Simulation summary

- IrRh2CoAl4 [R-3m], (11-20) surface, 10.4 Å film: PBEsol specific surface energy 2.16 J m⁻²
- monoclinic GeS<sub>2</sub> [Pc], Ir<sub>Ge</sub> center (site 5 of 6), 1 out of 12: PBEsol lattice volume change on a per-atom basis 1.820 %
- monoclinic Fe<sub>2</sub>Pd<sub>5</sub>Pt<sub>2</sub> [C2/m], (010) face, 5.7 Å slab: r2SCAN density of states N(E) averaged over approximately E<sub>F</sub> ± 0.2 eV 0.820 states/eV per atom, spin polarisation in the vicinity of the Fermi level -39.82 %, maximum local spin moment 3.599 Bohr magnetons
- K2SnHfSe4 [P2/m], Ga substituting for Sn, 1 in 4: vdW-DF-cx (remark: doubtful: it includes the strain energy of another functional's geometry) substitution energy E<sub>sub</sub> 0.31 eV
- Rh7Pt5 [C2/m], Au substituting for Pt (next to 3 Pt and 9 Rh), 20% Au: r2SCAN density of states N(E) averaged over approximately E<sub>F</sub> ± 0.4 eV 1.532 states/eV per atom
- Zr6MnSi2 [P31m], neutral Mn interstitial, 27-atom cell, from the pure elements: HSE06 (remark: doubtful: it includes the strain energy of another functional's geometry) formation energy 2.12 eV
- CdBiSb [P3m1], (11-20) surface, 12.8 Å film: HSE06 density of states N(E) averaged over approximately E<sub>F</sub> ± 0.2 eV 0.361 states/eV per atom
- tetragonal AlGa<sub>2</sub>Ir<sub>3</sub> [P4/mmm], In<sub>Ga</sub> center, 1 out of 8: PBEsol (remark: doubtful: the average over energy may be far from the value at the Fermi level itself, and can even change the other way) density of states N(E) averaged over approximately E<sub>F</sub> ± 0.4 eV 0.273 states/eV per atom
- tetragonal Mn<sub>3</sub>Nb<sub>2</sub>Ti [P4/mmm]: PET-OMat-S (machine-learned potential) shear modulus (VRH average) 78.99 GPa, isotropic Young's modulus in the Voigt–Reuss–Hill (VRH) scheme 208.3 GPa, single-crystal elastic constant C11 359.1 GPa, single-crystal elastic constant C12 110.0 GPa, single-crystal elastic constant C13 106.6 GPa, single-crystal elastic constant C33 358.8 GPa
- triclinic Mo<sub>3</sub>Se<sub>3</sub>Te<sub>5</sub>W [P1]: rVV10 (remark: doubtful: it relaxed to a cell whose proportions differ from the given one's by over 8%) calculated largest energy gap near the Fermi level 0.645 eV, calculated HOMO-LUMO energy gap ΔE<sub>HL</sub> 0.645 eV
- Rb3KS2 [P-4m2], P substituting for S, 1 in 8: HSE06 (remark: doubtful) calculated largest energy gap near the Fermi level 1.354 eV
- monoclinic Ge<sub>3</sub>Ni<sub>2</sub>O<sub>8</sub> [C2/m]: r2SCAN ΔH<sub>f</sub> -1.56 eV/atom
- In3Ga2As4Sb [R3m], (11-20) surface, 8.5 Å film: LDA IP 5.07 eV
- hexagonal CGa<sub>2</sub>Mo<sub>2</sub> [P6<sub>3</sub>/mmc], Fe<sub>Mo</sub> center, 1 out of 16: HSE06 substitution energy E<sub>sub</sub> 0.72 eV
- orthorhombic AgAu<sub>3</sub>Ca<sub>2</sub> [Fmmm]: vdW-DF density of states N(E) averaged over approximately E<sub>F</sub> ± 0.4 eV 0.347 states/eV per atom
- Rh2Zn [I4/mmm]: PET-OMAD-S (machine-learned potential) lowest zone-centre optic mode frequency (negative when imaginary) 149.2 cm⁻¹
- tetragonal Au<sub>2</sub>NSr<sub>4</sub> [I4/mmm], (100) face, 12.6 Å slab: HSE06 workfunction 2.49 eV
- Cs2CaI4 [I4/mmm]: HSE06 calculated energy band gap 4.75 eV
- rhombohedral C<sub>2</sub>N<sub>2</sub>TaZr<sub>3</sub> [R-3m], (11-20) face, 6.4 Å slab: PET-OMAD-S (machine-learned potential) specific surface energy 3.20 J m⁻²
- monoclinic As<sub>2</sub>NNi<sub>2</sub>Sr<sub>2</sub> [C2/m]: rev-vdW-DF2 density of states N(E) averaged over approximately E<sub>F</sub> ± 0.4 eV 0.623 states/eV per atom
- monoclinic Ce<sub>3</sub>P<sub>4</sub>Rh<sub>4</sub>Y [C2]: HISS (remark: doubtful: it includes the strain energy of another functional's geometry) enthalpy of mixing ΔH<sub>mix</sub> from the I41md end members YRhP and CeRhP 0.956 meV per atom
- triclinic As<sub>2</sub>Ga<sub>3</sub>In<sub>3</sub>N<sub>3</sub>P [P1]: PET-OMAD-S (machine-learned potential) ΔH<sub>f</sub> 0.03 eV/atom
- rhombohedral BaNaO<sub>12</sub>Sr<sub>3</sub>Ta<sub>3</sub> [R-3m]: r2SCAN (remark: doubtful: the cell and its end members may not have kept one structure) enthalpy of mixing ΔH<sub>mix</sub> from the Im-3m end members NaBa<sub>4</sub>Ta<sub>3</sub>O<sub>12</sub> and NaSr<sub>4</sub>Ta<sub>3</sub>O<sub>12</sub> 1.684 meV per atom
- orthorhombic In<sub>5</sub>P<sub>2</sub>Sb<sub>3</sub> [Immm]: r2SCAN average volume per atom 25.2 Å3/atom
- orthorhombic Ag<sub>3</sub>Au<sub>3</sub>Mg<sub>2</sub> [Immm]: PET-OMat-S (machine-learned potential) ΔH<sub>f</sub> -0.29 eV/atom
- orthorhombic PV<sub>2</sub> [Pnma], Hf<sub>V</sub> center (13-fold site), 1 out of 16: r2SCAN a 6.192 Å, b-axis lattice constant 3.295 Å, lattice parameter c 7.556 Å, average bond length at the dopant site (13 nearest neighbors) 2.807 Å, lattice volume change on a per-atom basis 2.432 %
- Nb8C3N5 [Amm2]: r2SCAN a 2.992 Å, b-axis lattice constant 11.45 Å, lattice parameter c 10.36 Å
- orthorhombic GeNZr<sub>3</sub> [Cmcm], Hf<sub>Zr</sub> center (14-fold site), 1 out of 18: mBEEF density of states N(E) averaged over approximately E<sub>F</sub> ± 0.4 eV 0.443 states/eV per atom
- orthorhombic BIr [Pnma], (010) face, 7.6 Å slab: PBEsol density of states N(E) averaged over approximately E<sub>F</sub> ± 0.2 eV 0.242 states/eV per atom
- orthorhombic Br<sub>4</sub>Fr<sub>5</sub>I [Immm], (100) face, 10.5 Å slab: HSE06 specific surface energy 0.15 J m⁻²
- tetragonal Al<sub>5</sub>LaY<sub>4</sub> [P4/mmm], neutral Y<sub>Al</sub> center (14-fold site), simulation box of 40 atoms: PBEsol density of states N(E) averaged over approximately E<sub>F</sub> ± 0.4 eV 0.607 states/eV per atom
- NiAs-type CoSb, (11-20) face, 9.6 Å slab: PBEsol specific surface energy 1.58 J m⁻²